Calculated properties

We ran r2SCAN+rVV10 on Zr3Se2 in Fmmm and found that its near-Fermi-level density of states (DOS, window half-width ≈ 0.4 eV) is 0.417 states/eV per atom.
When PtGaGe in F-43m is calculated with DFT (PBEsol), the near-Fermi-level density of states (DOS, window half-width ≈ 0.4 eV) is 0.302 states/eV per atom.